Crystal  Symmetry  Theory  Bulk modulus [GPa]
CdAlSbS  R3m  r2SCAN+rVV10  57